Computed values

Compound & Space group & Case & Method & Result \\
\hline
Co & P63/mmc & free-standing 0.4 nm thick (0001) film, 2 atomic layers & RPBE on rescaled PBEsol geometries & largest atomic magnetic moment 1.74 μB; net sum of the atomic magnetic moments (per 2-atom cell) 3.48 μB \\
the reaction AlH2F* → AlHF* + H* on Mo(110) & - & - & harmonic transition-state theory on RPBE//rev-vdW-DF2 & log10 of the forward rate constant in s⁻¹ (200 °C) 12.6; log10 of the forward rate constant in s⁻¹ (300 °C) 12.6; log10 of the forward rate constant in s⁻¹ (400 °C) 12.7; log10 of the backward rate constant in s⁻¹ (300 °C, per site at unit coverages) 11.3; log10 of the reaction probability per collision from the gas (300 °C) 0.0 \\